Relaxed structures from a DFT study of an As dangling bond (backed by two Ga) near the interface of Al2O3 on As-terminated GaAs(001)

They can include metastable forms and reference structures, such as a clean host or a free molecule. Learned potentials proposed many of the starting structures, and made any amorphous part.

A reaction's end (Al56As56Ga48H6O78), relaxed in r2SCAN:
244
Lattice="11.3358 0 0 0 11.3358 0 -0.0883 -0.3394 31.3893" pbc="T T T"
As 9.567 3.408 0.188
As 3.628 3.521 0.269
As 1.143 6.535 0.311
As 7.506 7.264 0.343
As 0.854 0.374 0.4
H 0.071 5.477 0.519
As 10.3 9.996 0.556
As 4.834 10.115 0.736
As 6.54 0.555 0.938
Ga 8.526 5.263 1.474
Ga 11.158 2.464 1.709
Ga 2.695 5.239 1.726
Ga 5.353 2.647 1.769
Ga 0.016 8.035 1.848
Ga 5.864 8.134 1.896
Ga 2.738 10.975 1.904
Ga 8.551 10.896 2.095
As 7.042 3.917 3.056
As 4.218 6.694 3.094
As 1.313 3.811 3.197
As 9.82 6.645 3.164
As 4.107 1.12 3.304
As 9.912 1.096 3.345
As 1.419 9.448 3.284
As 7.118 9.49 3.469
Ga 5.622 5.271 4.543
Ga 8.386 2.512 4.622
Ga 11.248 5.245 4.597
Ga 2.697 2.483 4.718
Ga 2.837 8.019 4.653
Ga 11.314 10.912 4.681
Ga 5.583 10.982 4.688
Ga 8.514 7.997 4.751
As 4.209 3.88 6.042
As 1.368 6.627 6.045
As 1.357 0.995 6.117
As 7.031 1.047 6.068
As 9.836 3.865 6.067
As 7.006 6.622 6.083
As 4.193 9.502 6.069
As 9.91 9.484 6.098
Ga 5.602 2.443 7.475
Ga 11.25 2.417 7.484
Ga 2.784 5.245 7.489
Ga 8.429 5.238 7.513
Ga -0.018 8.061 7.489
Ga 5.612 8.082 7.48
Ga 2.783 10.907 7.514
Ga 8.454 10.918 7.476
As 4.216 0.999 8.903
As 9.865 0.991 8.912
As 1.363 3.811 8.898
As 7.02 3.817 8.919
As 4.192 6.67 8.904
As 9.867 6.663 8.897
As 1.373 9.473 8.919
As 7.035 9.488 8.896
Ga 2.795 2.402 10.326
Ga 8.448 2.403 10.327
Ga 5.607 5.245 10.313
Ga 11.279 5.237 10.304
Ga 2.767 8.053 10.341
Ga 8.433 8.053 10.325
Ga 5.625 10.905 10.325
Ga 11.287 10.891 10.325
As 1.4 0.955 11.73
As 7.056 0.978 11.742
As 4.196 3.856 11.742
As 9.843 3.859 11.728
As 4.196 9.465 11.729
As 9.852 9.462 11.728
As 1.357 6.614 11.755
As 7.03 6.61 11.764
Ga -0.024 2.439 13.048
Ga 5.667 2.46 13.11
Ga 5.558 8.001 13.136
Ga 11.221 7.999 13.137
Ga 2.772 5.224 13.223
Ga 2.814 10.867 13.188
Ga 8.46 10.874 13.165
Ga 8.434 5.215 13.252
As 9.943 1.023 14.447
As 4.288 1.034 14.485
As 1.325 9.376 14.526
As 6.971 9.409 14.516
As 1.343 3.757 14.566
As 7.052 3.748 14.683
As 9.87 6.628 14.678
As 4.183 6.653 14.679
Ga 0.057 10.983 15.844
Ga 2.804 2.332 15.938
Ga 5.693 10.951 15.913
Ga 8.598 2.305 16.039
Ga 8.375 8.075 16.018
Ga 5.497 5.084 16.072
Ga 11.251 5.074 16.072
Ga 2.632 7.987 16.098
As 9.439 10.06 17.115
As 3.677 10.097 17.151
As 7.567 0.396 17.415
As 1.814 0.519 17.37
As 10.08 3.517 17.525
As 3.951 3.823 17.491
As 6.999 6.607 17.504
As 1.308 6.459 17.583
H 0.222 7.506 17.737
H 4.904 2.658 17.76
H 7.311 3.043 18.206
H 6.627 3.342 18.274
Al 8.699 5.198 18.597
Al 10.04 9.905 19.436
Al 4.28 10.313 19.477
O 9.763 6.144 19.638
Al 6.405 7.425 19.707
O 10.899 8.399 19.925
O 5.365 0.371 20.017
O 5.124 8.796 20.017
O 2.741 2.028 20.232
O 8.203 4.409 20.206
O 2.298 7.635 20.19
O 8.455 10.182 20.165
O 2.625 10.401 20.173
Al 7.285 0.151 20.302
O 0.099 10.706 20.329
Al 1.508 0.619 20.4
O 5.489 3.31 20.447
Al 1.545 5.972 20.445
O 5.136 6.308 20.434
Al 1.233 9.148 20.354
O 8.237 1.652 20.545
Al 4.459 1.851 20.543
O 0.274 1.991 20.604
O 0.351 4.644 20.566
O 2.847 4.731 20.694
Al 3.975 7.625 20.698
Al 7.25 3.131 20.835
O 7.764 7.787 20.755
Al 1.549 3.325 20.888
Al 9.913 4.788 20.904
Al 9.606 7.451 20.868
Al 4.571 4.756 21.118
Al 9.994 1.695 21.273
Al 7.884 9.251 21.872
O 9.712 3.295 22.069
O 9.73 6.099 22.121
O 9.62 8.9 22.142
O 1.079 9.11 22.127
O 7.195 10.936 22.115
O 1.808 0.637 22.256
O 4.425 1.725 22.316
O 1.36 6.398 22.311
O 10.134 0.392 22.444
O 3.791 7.749 22.431
Al 10.935 10.12 22.377
O 7.02 2.964 22.611
O 1.52 3.476 22.821
O 4.819 4.579 22.837
Al 2.07 7.912 22.935
O 4.201 10.278 22.93
Al 3.437 0.412 22.997
O 6.696 8.53 23.164
Al 4.955 8.827 23.266
Al 5.45 2.641 23.436
Al 8.59 3.1 23.426
Al 1.391 1.836 23.509
Al 1.333 5.129 23.536
Al 7.506 0.252 23.743
Al 9.534 5.993 23.834
O 8.652 1.564 24.202
O 11.184 10.316 24.168
O 6.014 0.976 24.358
O 8.527 4.56 24.371
Al 10.05 0.409 24.486
O 2.771 1.168 24.47
O -0.005 1.758 24.508
O 11.132 5.461 24.514
O 2.726 5.653 24.531
O 8.752 7.418 24.456
O 8.644 10.431 24.546
Al 4.587 5.093 24.573
O 2.055 8.48 24.611
Al 6.742 7.684 24.826
O 4.956 3.358 24.937
O 4.93 8.254 24.936
O 6.299 5.953 25.032
Al 9.116 8.913 25.343
Al 0.78 9.506 25.36
Al 7.535 4.933 25.85
Al 3.469 9.019 25.779
O 4.251 10.61 25.926
Al 5.605 0.39 25.986
Al 2.856 0.556 26.154
Al -0.006 2 26.266
Al 10.841 5.107 26.291
Al 2.672 6.057 26.326
O 7.577 8.529 26.275
O 10.731 8.77 26.28
O 1.919 10.341 26.345
O 4.096 5.064 26.447
O 10.317 0.544 26.467
O 9.057 5.648 26.639
Al 4.723 3.422 26.715
O 10.634 3.481 26.688
O 4.447 1.536 26.82
O 1.682 1.848 26.81
O 6.98 0.078 26.918
O 3.124 7.697 26.938
O 6.561 3.876 26.96
O 1.07 5.652 26.953
Al 7.725 8.392 28.003
Al 11.119 8.73 28.094
Al 10.316 0.391 28.243
O 3.776 3.18 28.4
Al 8.879 5.622 28.42
Al 1.646 2.36 28.548
O 7.458 6.723 28.513
Al 6.927 0.156 28.634
O 9.416 8.637 28.613
O 0.188 10.401 28.643
Al 4.424 1.421 28.731
Al 6.809 3.581 28.733
O 1.016 7.638 28.683
Al 2.944 7.716 28.738
O 11.135 1.865 28.758
O 8.484 3.995 28.917
O 10.537 5.461 28.916
Al 1.017 5.747 28.893
O 5.123 -0.225 28.989
O 6.226 1.939 28.981
O 8.796 0.054 29.09
O 2.631 0.92 29.068
O 2.886 5.912 29.061
O 1.084 3.904 29.198
O 7.116 9.547 29.223
O 4.845 7.797 29.264
Al 10.548 3.581 29.383
O 5.648 4.869 29.389
O 2.931 9.441 29.357
Al 3.884 4.501 29.621
Al 1.742 10.762 29.557
Al 6.107 6.569 29.736
Al 4.748 9.552 29.723
Al 8.813 9.778 29.931
H 6.837 0.379 30.871

A reaction's end (Al56As56Ga48H6O78), relaxed in HSE06:
244
Lattice="11.3358 0 0 0 11.3358 0 -0.0883 -0.3394 31.3893" pbc="T T T"
As 9.627 3.475 0.028
As 3.626 3.522 0.263
As 1.11 6.514 0.252
As 7.559 7.343 0.297
As 0.867 0.406 0.374
H 0.047 5.462 0.521
As 10.338 10.04 0.551
As 4.864 10.168 0.738
As 6.565 0.591 0.912
Ga 8.591 5.303 1.378
Ga 11.172 2.545 1.613
Ga 5.389 2.692 1.743
Ga 2.715 5.286 1.68
Ga 0.045 8.078 1.79
Ga 5.907 8.19 1.87
Ga 2.76 11.033 1.879
Ga 8.583 10.955 2.073
As 7.084 3.993 2.985
As 4.244 6.755 3.036
As 1.327 3.869 3.144
As 9.848 6.696 3.108
As 1.445 9.496 3.237
As 4.133 1.181 3.271
As 9.948 1.181 3.281
As 7.149 9.555 3.443
Ga 5.659 5.345 4.486
Ga 8.42 2.594 4.564
Ga 11.279 5.314 4.552
Ga 2.878 8.09 4.609
Ga 0.011 10.989 4.621
Ga 2.72 2.561 4.676
Ga 8.558 8.06 4.709
Ga 5.612 11.058 4.654
As 7.06 1.141 6.015
As 9.861 3.946 6.022
As 4.235 3.973 5.988
As 1.403 6.704 5.991
As 7.034 6.701 6.037
As 4.221 9.582 6.029
As 9.944 9.568 6.046
As 1.379 1.074 6.071
Ga 5.632 2.548 7.423
Ga 11.273 2.502 7.442
Ga 0.028 8.148 7.434
Ga 5.652 8.177 7.44
Ga 8.487 11.015 7.419
Ga 2.818 5.343 7.451
Ga 8.461 5.326 7.472
Ga 2.814 10.998 7.473
As 4.245 1.111 8.847
As 1.385 3.912 8.849
As 9.907 6.762 8.842
As 7.073 9.599 8.847
As 9.879 1.087 8.873
As 7.042 3.92 8.882
As 4.224 6.78 8.866
As 1.402 9.566 8.873
Ga 2.818 2.512 10.275
Ga 8.458 2.503 10.296
Ga 11.299 5.331 10.267
Ga 5.648 5.374 10.281
Ga 2.815 8.179 10.312
Ga 8.495 8.174 10.266
Ga 5.673 11.044 10.269
Ga 11.301 10.975 10.273
As 1.403 1.057 11.651
As 7.085 1.085 11.742
As 4.234 3.965 11.685
As 9.839 3.966 11.695
As 1.386 6.728 11.697
As 7.09 6.765 11.707
As 4.245 9.639 11.676
As 9.87 9.582 11.715
Ga 11.262 2.469 12.982
Ga 5.69 2.591 13.094
Ga 2.812 5.343 13.146
Ga 11.262 8.108 13.093
Ga 5.698 8.253 13.059
Ga 2.842 11.04 13.128
Ga 8.441 5.352 13.223
Ga 8.491 10.993 13.203
As 1.345 3.812 14.406
As 1.388 9.521 14.434
As 9.976 1.099 14.511
As 4.255 1.228 14.484
As 4.31 6.844 14.474
As 9.888 6.763 14.645
As 7.031 9.573 14.622
As 7.045 3.906 14.677
Ga 5.678 -0.14 15.915
Ga 11.215 5.085 15.878
Ga 2.853 8.224 15.88
Ga 0.109 10.979 15.891
Ga 2.761 2.54 15.963
Ga 8.591 2.45 16.046
Ga 5.492 5.338 16.009
Ga 8.529 8.242 16.125
As 1.909 6.139 16.947
As 3.699 10.245 17.146
As 9.573 10.164 17.151
As 1.839 0.625 17.379
As 3.648 4.431 17.396
As 7.146 1.042 17.523
As 10.166 3.612 17.483
As 7.063 6.678 17.512
H 6.181 2.248 17.674
H 4.656 1.827 18.401
H 1.457 6.416 18.361
H 3.904 1.893 18.496
Al 8.715 5.192 18.592
Al 10.026 9.829 19.425
Al 4.236 10.233 19.506
O 9.735 6.094 19.712
Al 6.386 7.367 19.734
O 10.887 8.318 19.964
O 5.044 8.692 20.005
O 5.337 0.232 20.126
O 8.199 4.303 20.147
O 8.397 10.111 20.134
O 2.563 10.29 20.18
Al 7.263 0.097 20.34
O 2.694 1.964 20.331
O 2.219 7.459 20.252
O 5.479 3.23 20.435
Al 1.178 9.053 20.408
O 0.054 10.633 20.436
Al 1.462 0.549 20.458
Al 4.438 1.765 20.539
O 5.121 6.229 20.468
O 8.245 1.575 20.591
O 0.239 1.939 20.638
O 0.349 4.611 20.647
Al 3.93 7.519 20.714
Al 7.245 3.051 20.824
O 2.835 4.656 20.831
Al 1.544 5.882 20.821
O 7.735 7.724 20.805
Al 9.879 4.741 20.94
Al 9.586 7.403 20.93
Al 1.515 3.243 20.979
Al 4.586 4.668 21.148
Al 9.969 1.64 21.315
Al 7.869 9.208 21.88
O 9.681 3.252 22.083
O 7.214 10.888 22.148
O 9.73 6.038 22.189
O 9.601 8.879 22.159
O 1.055 9.028 22.18
O 1.763 0.586 22.317
O 4.409 1.671 22.329
O 3.762 7.701 22.447
Al 10.927 10.101 22.398
O 10.136 0.38 22.519
O 1.324 6.347 22.533
O 7.005 2.897 22.601
O 1.468 3.422 22.915
O 4.84 4.499 22.863
Al 3.413 0.378 23.026
Al 2.072 7.895 23.028
O 4.131 10.22 22.971
O 6.675 8.499 23.177
Al 4.935 8.791 23.279
Al 5.436 2.596 23.436
Al 8.557 3.046 23.431
Al 1.347 1.775 23.594
Al 1.305 5.039 23.726
Al 7.517 0.208 23.77
Al 9.533 5.915 23.914
O 8.638 1.533 24.243
O 11.197 10.303 24.201
O 6.012 0.918 24.369
O 8.484 4.494 24.377
Al 10.048 0.389 24.547
O 2.758 1.126 24.504
O 8.752 7.376 24.469
O -0.03 1.772 24.631
Al 4.601 5.034 24.597
O 2.761 5.582 24.598
O 8.658 10.4 24.579
O 11.094 5.349 24.666
O 2.059 8.462 24.682
Al 6.739 7.651 24.829
O 4.928 8.229 24.949
O 4.964 3.301 24.953
O 6.281 5.92 25.025
Al 9.12 8.872 25.347
Al 0.78 9.499 25.407
Al 7.493 4.88 25.841
Al 3.484 8.993 25.811
Al 5.61 0.355 26.003
O 4.251 10.584 25.962
Al 2.861 0.53 26.188
O 7.576 8.504 26.27
O 10.731 8.731 26.3
Al -0.017 1.961 26.412
Al 2.739 6.017 26.384
O 1.918 10.33 26.39
O 10.303 0.496 26.518
O 4.152 5.02 26.484
Al 10.823 5.104 26.504
O 8.987 5.599 26.608
Al 4.738 3.37 26.727
O 4.461 1.504 26.84
O 1.712 1.85 26.825
O 6.985 0.05 26.932
O 10.622 3.448 26.979
O 6.554 3.824 26.967
O 1.144 5.597 26.963
O 3.172 7.669 26.969
Al 7.718 8.389 27.994
Al 11.118 8.671 28.116
Al 10.332 0.296 28.286
O 3.772 3.142 28.42
Al 8.831 5.638 28.384
O 7.425 6.725 28.49
Al 6.943 0.121 28.645
Al 1.733 2.345 28.567
O 10.554 5.5 28.64
O 9.409 8.591 28.625
Al 4.452 1.387 28.745
O 11.213 1.753 28.724
Al 6.809 3.564 28.738
O 1.045 7.608 28.682
O 0.199 10.325 28.669
Al 2.964 7.698 28.76
O 8.475 4.015 28.883
Al 1.054 5.727 28.896
O 5.145 -0.249 28.998
O 6.239 1.92 28.99
O 8.803 -0.003 29.118
O 2.67 0.88 29.072
Al 10.558 3.523 29.057
O 1.073 3.882 29.138
O 2.916 5.889 29.069
O 7.11 9.524 29.219
O 4.841 7.783 29.297
O 5.667 4.856 29.406
O 2.944 9.418 29.379
Al 3.909 4.481 29.627
Al 1.755 10.737 29.558
Al 6.111 6.568 29.742
Al 4.758 9.539 29.74
Al 8.795 9.712 29.965
H 6.851 0.423 30.846

A reaction's end (Al56As56Ga48H6O78), relaxed in HSE06:
244
Lattice="11.3358 0 0 0 11.3358 0 -0.0883 -0.3394 31.3893" pbc="T T T"
As 9.626 3.471 0.027
As 3.623 3.516 0.263
As 1.104 6.508 0.251
As 7.559 7.341 0.296
As 0.867 0.406 0.372
H 0.043 5.457 0.528
As 10.34 10.041 0.551
As 4.865 10.166 0.738
As 6.566 0.589 0.91
Ga 8.591 5.301 1.375
Ga 11.173 2.544 1.612
Ga 5.389 2.69 1.74
Ga 2.715 5.284 1.678
Ga 0.046 8.077 1.788
Ga 5.909 8.188 1.87
Ga 2.761 11.033 1.876
Ga 8.584 10.954 2.072
As 7.085 3.991 2.98
As 4.245 6.753 3.033
As 1.327 3.868 3.143
As 9.848 6.694 3.103
As 1.447 9.495 3.231
As 4.134 1.18 3.268
As 9.95 1.18 3.28
As 7.152 9.553 3.443
Ga 5.661 5.343 4.482
Ga 11.28 5.314 4.548
Ga 8.421 2.594 4.56
Ga 2.879 8.09 4.605
Ga 0.015 10.986 4.617
Ga 5.613 11.057 4.65
Ga 2.723 2.56 4.673
Ga 8.562 8.057 4.706
As 7.062 1.141 6.01
As 9.861 3.947 6.017
As 4.237 3.972 5.983
As 1.403 6.705 5.986
As 7.037 6.699 6.032
As 4.222 9.582 6.024
As 9.954 9.561 6.042
As 1.382 1.073 6.066
Ga 5.634 2.548 7.42
Ga 11.276 2.503 7.434
Ga 2.82 5.344 7.442
Ga 0.035 8.144 7.44
Ga 5.655 8.177 7.431
Ga 8.494 11.01 7.403
Ga 8.463 5.325 7.47
Ga 2.816 10.998 7.469
As 4.247 1.112 8.843
As 1.386 3.916 8.839
As 9.91 6.756 8.845
As 7.082 9.598 8.831
As 9.882 1.081 8.857
As 7.044 3.921 8.879
As 4.225 6.782 8.855
As 1.411 9.566 8.877
Ga 2.818 2.521 10.265
Ga 8.461 2.491 10.28
Ga 11.302 5.322 10.273
Ga 5.644 5.379 10.272
Ga 2.832 8.181 10.315
Ga 8.495 8.175 10.259
Ga 5.688 11.044 10.252
Ga 11.302 10.979 10.265
As 1.409 1.063 11.639
As 7.084 1.089 11.735
As 9.848 3.927 11.688
As 4.234 3.969 11.678
As 1.391 6.732 11.689
As 7.089 6.763 11.697
As 4.288 9.633 11.67
As 9.87 9.586 11.706
Ga 11.274 2.447 13.007
Ga 5.689 2.596 13.089
Ga 2.814 5.349 13.14
Ga 11.272 8.119 13.085
Ga 5.726 8.247 13.086
Ga 2.876 11.051 13.082
Ga 8.44 5.323 13.179
Ga 8.486 10.991 13.189
As 1.336 3.83 14.407
As 1.402 9.585 14.369
As 9.936 1.092 14.537
As 4.241 1.251 14.477
As 4.294 6.863 14.477
As 9.853 6.746 14.573
As 7.028 3.923 14.672
As 7.05 9.605 14.661
Ga 5.641 -0.12 15.917
Ga 11.191 5.124 15.854
Ga 2.804 8.262 15.852
Ga 0.096 11.005 15.873
Ga 8.579 2.488 16.04
Ga 2.743 2.563 15.968
Ga 5.47 5.363 16.017
Ga 8.556 8.232 16.109
As 1.867 6.19 16.932
As 3.681 10.255 17.144
As 10.499 9.215 17.164
As 1.829 0.641 17.373
As 3.608 4.472 17.395
As 7.198 0.98 17.503
As 10.161 3.64 17.471
As 7.061 6.694 17.51
H 6.319 2.192 17.804
H 1.417 6.485 18.341
H 4.664 1.789 18.372
H 3.939 1.993 18.449
Al 8.71 5.211 18.595
Al 10.067 9.802 19.405
Al 4.243 10.241 19.5
O 9.71 6.112 19.73
Al 6.386 7.381 19.735
O 5.044 8.7 20.007
O 8.451 10.139 20.041
O 5.355 0.243 20.104
O 8.195 4.302 20.141
O 10.897 8.302 20.099
O 2.58 10.305 20.188
Al 7.295 0.083 20.309
O 2.703 1.977 20.318
O 2.227 7.469 20.26
Al 1.469 0.558 20.444
O 5.477 3.236 20.43
Al 1.192 9.062 20.422
O 0.071 10.637 20.417
Al 4.444 1.766 20.537
O 5.125 6.237 20.476
O 8.244 1.578 20.576
O 0.243 1.948 20.626
O 0.341 4.623 20.645
Al 3.934 7.527 20.723
Al 7.243 3.05 20.82
O 2.827 4.672 20.834
Al 1.532 5.9 20.821
O 7.723 7.754 20.821
Al 9.87 4.747 20.942
Al 1.514 3.255 20.971
Al 9.577 7.408 20.97
Al 4.58 4.674 21.145
Al 9.973 1.642 21.304
Al 7.852 9.185 21.938
O 9.678 3.251 22.077
O 7.235 10.873 22.118
O 9.711 6.031 22.207
O 9.577 8.887 22.208
O 1.077 9.06 22.2
O 1.764 0.602 22.307
O 4.411 1.666 22.324
Al 10.922 10.098 22.399
O 10.141 0.382 22.509
O 1.311 6.359 22.537
O 3.76 7.7 22.458
O 7.003 2.892 22.595
O 1.462 3.429 22.911
O 4.836 4.494 22.861
Al 3.406 0.378 23.02
Al 2.068 7.9 23.036
O 4.134 10.223 22.978
O 6.661 8.501 23.208
Al 4.92 8.789 23.302
Al 5.434 2.596 23.43
Al 8.555 3.044 23.425
Al 1.344 1.781 23.588
Al 1.297 5.045 23.724
Al 7.518 0.207 23.752
Al 9.522 5.909 23.932
O 8.637 1.529 24.233
O 11.192 10.309 24.206
O 6.014 0.91 24.357
O 8.475 4.484 24.382
Al 10.045 0.39 24.545
O 2.753 1.126 24.499
O 8.738 7.37 24.483
O -0.033 1.775 24.628
Al 4.594 5.028 24.596
O 2.756 5.582 24.595
O 8.649 10.399 24.575
O 11.088 5.347 24.673
O 2.051 8.456 24.694
Al 6.724 7.646 24.854
O 4.965 3.297 24.951
O 6.274 5.914 25.032
O 4.914 8.222 24.968
Al 9.111 8.872 25.348
Al 0.773 9.5 25.41
Al 7.485 4.871 25.845
Al 3.47 8.996 25.826
Al 5.611 0.353 25.995
O 4.249 10.584 25.959
Al 2.861 0.53 26.183
O 7.568 8.508 26.279
O 10.723 8.732 26.302
Al -0.018 1.96 26.408
Al 2.734 6.017 26.383
O 1.919 10.326 26.392
O 10.301 0.496 26.515
O 4.144 5.013 26.481
Al 10.82 5.102 26.512
O 8.979 5.591 26.609
Al 4.733 3.365 26.726
O 4.46 1.501 26.836
O 1.711 1.848 26.823
O 6.983 0.053 26.931
O 10.619 3.443 26.982
O 6.547 3.818 26.971
O 1.142 5.594 26.966
O 3.166 7.665 26.977
Al 7.715 8.386 28.002
Al 11.113 8.666 28.118
Al 10.33 0.294 28.283
O 3.767 3.137 28.419
Al 8.826 5.632 28.385
O 7.421 6.721 28.491
Al 6.94 0.118 28.644
Al 1.733 2.342 28.565
O 10.55 5.496 28.634
O 9.406 8.586 28.631
Al 4.45 1.382 28.742
O 11.214 1.748 28.724
Al 6.803 3.559 28.742
O 1.04 7.604 28.686
O 0.197 10.322 28.667
Al 2.96 7.693 28.767
O 8.469 4.01 28.885
Al 1.051 5.723 28.898
O 5.142 -0.255 28.994
O 6.234 1.915 28.993
O 8.802 -0.005 29.116
O 2.668 0.876 29.069
Al 10.557 3.516 29.056
O 1.071 3.878 29.137
O 2.913 5.885 29.075
O 7.108 9.523 29.224
O 4.838 7.779 29.301
O 5.662 4.852 29.408
O 2.941 9.414 29.382
Al 3.905 4.475 29.629
Al 1.753 10.734 29.556
Al 6.107 6.563 29.745
Al 4.756 9.536 29.741
Al 8.794 9.712 29.967
H 6.851 0.419 30.843
